PBE predicts that trigonal HgMg3S3Se (P3m1) has a mean electron effective mass of 0.18 m_e.